Crystal  Symmetry  Theory  Remark  Result
BaAu<sub>4</sub>In<sub>2</sub>  I4/mmm, #139  DFT (r2SCAN)  -  real permittivity ε′ at 633 nm -14; ε<sub>2</sub> at 633 nm 21
CsSn<sub>2</sub>(AsO<sub>4</sub>)<sub>3</sub>  R-3c, #167  DFT (r2SCAN)  -  elastic tensor component C<sub>11</sub> 132 GPa; elastic tensor component C<sub>12</sub> 61.6 GPa; elastic tensor component C<sub>13</sub> 89.0 GPa; elastic tensor component C<sub>33</sub> 198 GPa; elastic tensor component C<sub>44</sub> 61.8 GPa; elastic tensor component C<sub>14</sub> -8.6 GPa
double half-Heusler Ti<sub>2</sub>FeNiSb<sub>2</sub>  -  DFT (r2SCAN)  -  linear pressure coefficient of E<sub>g</sub> 3.9 meV/GPa; calculated band-gap deformation potential dE_g/d ln V -0.58 eV; calculated hydrostatic deformation potential of the lowest direct gap (dE/d ln V) -1.17 eV; bulk modulus 148 GPa
K<sub>2</sub>Cu<sub>5</sub>(OH)<sub>4</sub>Cl<sub>8</sub>·2H<sub>2</sub>O  Pc, #7  DFT (r2SCAN)  -  d<sub>NN</sub>(O–H) 0.97 Å; d<sub>NN</sub>(Cu–O) 1.96 Å; d<sub>NN</sub>(Cu–Cl) 2.20 Å; d<sub>NN</sub>(K–O) 2.73 Å
Ti<sub>3</sub>WAl  C2/m, #12  DFT (r2SCAN)  -  DOS at E<sub>F</sub> with SOC 0.84 per eV per atom; cohesive energy with SOC 5.21 eV atom⁻¹
Na<sub>2</sub>YNpO<sub>6</sub>  P2<sub>1</sub>/c, #14  r²SCAN with spin–orbit coupling  -  valence-band spin splitting Δ<sub>v</sub> 0.00 meV; α (VB spin splitting) 0.00 eV Å; SOC-induced conduction-band spin splitting 0.00 meV; CB spin-splitting coefficient α 0.00 eV Å
ZrCoP  P6<sub>3</sub>/mmc, #194  DFT (r2SCAN)  -  mean atoms-in-molecules (AIM) charge on Zr 1.74 e; mean atoms-in-molecules (AIM) charge on Co -0.59 e; mean atoms-in-molecules (AIM) charge on P -1.15 e
Pd<sub>2</sub>CuGa<sub>8</sub>  C2/m, #12  DFT (r2SCAN)  -  plasma frequency 5.22 eV; rms electron group velocity at E<sub>F</sub> 8.63 ×10⁵ m/s; resistivity–mean free path product (ρλ) 16.6 ×10⁻¹⁶ Ω m²; lowest plasma frequency ω<sub>p</sub> 4.11 eV; ω<sub>p</sub>,max 6.08 eV; ρ × λ (best axis) 12.8 ×10⁻¹⁶ Ω m²
PbSnTe<sub>2</sub>  R-3m, #166  r²SCAN+rVV10  -  m<sub>e</sub>* 0.19 m₀
La<sub>2</sub>FeO<sub>5</sub>  Pnma, #62  r²SCAN+U  -  slope of ln(magnetic moment) vs. ln(volume) 0.20; bulk modulus 113 GPa
Ba<sub>3</sub>Sr<sub>2</sub>Mg<sub>3</sub>  Immm, #71  DFT (r2SCAN)  -  elastic tensor component C<sub>11</sub> 24.2 GPa; elastic tensor component C<sub>12</sub> 9.1 GPa; elastic tensor component C<sub>13</sub> 11.9 GPa; elastic tensor component C<sub>22</sub> 29.1 GPa; elastic tensor component C<sub>23</sub> 3.8 GPa; elastic tensor component C<sub>33</sub> 28.6 GPa
Ca<sub>2</sub>NiAl<sub>3</sub>  R-3m, #166  DFT (r2SCAN)  -  ΔE<sub>f</sub> -0.34 eV atom⁻¹
CaPtGa4  Cmcm  DFT (r2SCAN)  -  Ca 3d contribution to N(E<sub>F</sub>) in states per eV per Ca atom 0.24; Pt 5d contribution to N(E<sub>F</sub>) in states per eV per Pt atom 0.18; Ga 4s contribution to N(E<sub>F</sub>) in states per eV per Ga atom 0.051; Ga 4p contribution to N(E<sub>F</sub>) in states per eV per Ga atom 0.24
NaYSi<sub>2</sub>O<sub>6</sub>  C2/c, #15  DFT (r2SCAN)  -  hull distance 3 meV/atom; E<sub>coh</sub> per atom 6.32 eV atom⁻¹; density 3.57 g/cm^3
MnInTiSe3  P21/m  DFT (r2SCAN)  With all its spins parallel, the crystal lies 27 meV per spin above this order in r2SCAN, which is far less than in the model. So its spins don't follow the model, and none of these values can be relied on  average spin moment per Mn atom including induced moments 4.54 μB; average spin moment per Ti atom including induced moments 0.77 μB
RbCuBr2F  P21/m  r²SCAN+rVV10  -  total magnetic moment per atom 0.00 μB per atom